Within ωB97M-V//ωB97X-D3(BJ), loss of H⁺ from gas-phase AsH2(SiH3)⁺ leaving neutral AsH(SiH3) (remark: not checked against measurements) is found to have a 0 K dissociation energy of 7.66 eV.
the gas-phase dissociation HNO3⁻ (much stretched) → NO2⁻ + OH (parent molecule: nitric acid) was studied in ωB97M-V//ωB97X-D3(BJ) (remark: not checked against measurements), where its 0 K dissociation energy equals 0.63 eV.
the gas-phase dissociation RuO2Cl2⁻ → RuOCl2⁻ + O was studied in ωB97M-V//ωB97X-D3(BJ) (remark: not checked against measurements; unsure, as CCSD(T) disagrees), where its 0 K dissociation energy equals 3.94 eV.
the gas-phase dissociation BH2(NMe2)⁺ → BH(NMe2) + H⁺ was studied in ωB97M-V//ωB97X-D3(BJ) (remark: not checked against measurements), where its 0 K dissociation energy equals 8.87 eV.
the gas-phase dissociation InMeF(dmp)⁻ (rearranged) → InMe(dmp) + F⁻ (dmp: 3-dimethylaminopropyl) was studied in ωB97M-V//ωB97X-D3(BJ) (remark: not checked against measurements; the ion is at best metastable; a dipole-bound anion wouldn't show in this basis), where its 0 K dissociation energy equals 2.00 eV.
Within ωB97M-V//ωB97X-D3(BJ), the gas-phase dissociation YCl2(OEt)⁺ → YCl2⁺ + OEt (remark: not checked against measurements; a structure keeps a stray imaginary mode) is found to have a 0 K dissociation energy of 2.08 eV.
the gas-phase dissociation Zr(SiH3)4⁺ (rearranged) → Zr(SiH3)3 + SiH3⁺ was studied in ωB97M-V//ωB97X-D3(BJ) (remark: not checked against measurements), where its 0 K dissociation energy equals 4.02 eV.
the gas-phase dissociation GaMe2(OPh)⁺ → GaMe2 + OPh⁺ was studied in ωB97M-V//ωB97X-D3(BJ) (remark: not checked against measurements), where its 0 K dissociation energy equals 4.54 eV.
the gas-phase dissociation Fe(C4H6)(CO)⁺ → Fe(CO) + 1,3-C4H6⁺ (ligand: butadiene) was studied in ωB97M-V//ωB97X-D3(BJ) (remark: not checked against measurements; a ground state's spin is unsure), where its 0 K dissociation energy equals 4.70 eV.
Within ωB97M-V//ωB97X-D3(BJ), the gas-phase dissociation SiH2(NHtBu)2⁺ → SiH2(NHtBu)⁺ + NHtBu (remark: not checked against measurements) is found to have a 0 K dissociation energy of 2.50 eV.
the gas-phase dissociation AgMe⁺ → Ag + CH3⁺ was studied in ωB97M-V//ωB97X-D3(BJ) (remark: not checked against measurements), where its 0 K dissociation energy equals 3.49 eV.
Within ωB97M-V//ωB97X-D3(BJ), the gas-phase dissociation SiFBr2I⁻ → SiBr2I + F⁻ (remark: not checked against measurements) is found to have a 0 K dissociation energy of 4.33 eV.
the gas-phase dissociation Ti(C5Me5)(OMe)⁺ → Ti(C5Me5)⁺ + OCH3 was studied in ωB97M-V//ωB97X-D3(BJ) (remark: not checked against measurements), where its 0 K dissociation energy equals 4.57 eV.
Within ωB97M-V//ωB97X-D3(BJ), the gas-phase dissociation SnF4(NH3)⁺ (in loosely held pieces) → SnF4 + NH3⁺ (remark: not checked against measurements) is found to have a 0 K dissociation energy of 0.56 eV.
I⁻ formation from gas-phase CHI3⁻ by neutral loss of CHI2 was studied in ωB97M-V//ωB97X-D3(BJ) (remark: not checked against measurements), where its 0 K dissociation energy equals 0.41 eV.
Within ωB97M-V//ωB97X-D3(BJ), the reaction YCl2Br⁺(g) → YClBr⁺(g) + Cl(g) (remark: not checked against measurements) is found to have a 0 K dissociation energy of 1.73 eV.
the gas-phase dissociation SiF3Cl⁻ → SiF2Cl⁻ + F was studied in ωB97M-V//ωB97X-D3(BJ) (remark: not checked against measurements), where its 0 K dissociation energy equals 4.23 eV.
the gas-phase dissociation Mo(NtBu)2Cl⁺ → Mo(NtBu)Cl + NtBu⁺ (rearranged) was studied in ωB97M-V//ωB97X-D3(BJ) (remark: not checked against measurements), where its 0 K dissociation energy equals 2.91 eV.
the gas-phase dissociation Mo(NtBu)(NMe2)2⁺ → Mo(NMe2)2 + NtBu⁺ (rearranged) was studied in ωB97M-V//ωB97X-D3(BJ) (remark: not checked against measurements), where its 0 K dissociation energy equals 4.92 eV.
the gas-phase dissociation BF3(OH2)⁺ (in loosely held pieces) → BF3 + H2O⁺ was studied in ωB97M-V//ωB97X-D3(BJ) (remark: not checked against measurements), where its 0 K dissociation energy equals 0.68 eV.
the gas-phase dissociation SnF4(AsH3)⁺ (in loosely held pieces) → SnF4⁺ + AsH3 was studied in ωB97M-V//ωB97X-D3(BJ) (remark: not checked against measurements), where its 0 K dissociation energy equals 4.70 eV.
the gas-phase dissociation SnMe3(O2CH)⁻ (rearranged) → SnMe3⁻ + O2CH was studied in ωB97M-V//ωB97X-D3(BJ) (remark: not checked against measurements), where its 0 K dissociation energy equals 2.81 eV.
Within ωB97M-V//ωB97X-D3(BJ), the gas-phase dissociation SiMe3(StBu)⁺ → SiMe2(StBu)⁺ + CH3 (remark: not checked against measurements) is found to have a 0 K dissociation energy of 1.50 eV.
Within ωB97M-V//ωB97X-D3(BJ), the gas-phase dissociation HfOBr2⁻ → HfOBr⁻ + Br (remark: not checked against measurements) is found to have a 0 K dissociation energy of 4.45 eV.